Calculated properties

an O vacancy in amorphous In-Ga-Zn oxide (In:Ga:Zn = 1:1:2), 30 sampled sites that can trap electrons, Fermi level at the conduction band minimum; HSE06 (relaxed in HSE06) (remark: a learned potential made the glass; not checked against measurements); site fraction with stable q = 0: 57 %; site fraction with stable q = +2: 43 %
an O vacancy in amorphous In-Ga oxide (In:Ga = 3:1), 28 sampled sites that can trap electrons, Fermi level at the conduction band minimum; HISS (remark: a learned potential made the glass; not checked against measurements); site fraction with stable q = 0: 29 %